Pd8ZnBi2 in C2/m / r2SCAN / field gradient Vzz (Zn): -2.12 ×10²¹ V/m² / field gradient's asymmetry (Zn): 0.15 / quadrupole coupling size (Zn): 6.27 MHz / highest NQR line (Zn): 1.87 MHz / field gradient Vzz (Bi): -16.6 ×10²¹ V/m² / field gradient's asymmetry (Bi): 0.13
YZr<sub>3</sub> in Pmmn / r2SCAN / field gradient Vzz (Y): 5.22 ×10²¹ V/m² / field gradient's asymmetry (Y): 0.07
TlAuCl<sub>2</sub>F<sub>2</sub> in C2/c / r2SCAN+rVV10 / field gradient Vzz (F): 22.5 ×10²¹ V/m² / field gradient's asymmetry (F): 0.11
Mg<sub>3</sub>Rh<sub>2</sub>Cd<sub>3</sub> in P-62m / r2SCAN / field gradient Vzz (Cd): 12.1 ×10²¹ V/m² / field gradient's asymmetry (Cd): 0.02